Simulation summary

CsRbCa2As2 (space group P4mm); PBEsol; theoretical bandgap energy: 1.30 eV
orthorhombic TiAuAgCs2S4 (space group C222); HISS; theoretical bandgap energy: 2.40 eV